First-principles data

InAl5As4Sb2 (P3m1, No. 156) by DFT-r2SCAN -> bulk modulus K 64 GPa
BaAsP2 (P-1) by PET-OMAD-S (machine-learned potential) -> bulk modulus K 43 GPa
SrMoNO2 (P4/mmm, No. 123) by PET-OMAD-S (machine-learned potential) -> bulk modulus K 202 GPa
elpasolite Cs2KGaF6 by DFT-PBEsol -> bulk modulus K 39 GPa
CoNiRu (P3m1, No. 156) by SevenNet-0 (machine-learned potential) -> bulk modulus K 199 GPa
TaPt2Ni (I-4m2, No. 119) by DFT-r2SCAN -> bulk modulus K 271 GPa
KLaZr2O6 (P4/mmm) by MACE-MPA-0 (machine-learned potential) -> bulk modulus K 164 GPa
Li2Cd2PSb (R3m, No. 160) by DFT-r2SCAN -> bulk modulus K 49 GPa
W2AlC (P63/mmc, No. 194) by DFT-PBEsol -> bulk modulus K 221 GPa
SnC2Si13 (P-42m, No. 111) by MACE-MPA-0 (machine-learned potential) -> bulk modulus K 76 GPa
PuZn2 (Fd-3m, No. 227) by PET-OMat-S (machine-learned potential) -> bulk modulus K 57 GPa
W3Nb3Pt2 (Pmm2, No. 25) by DFT-r2SCAN -> bulk modulus K 261 GPa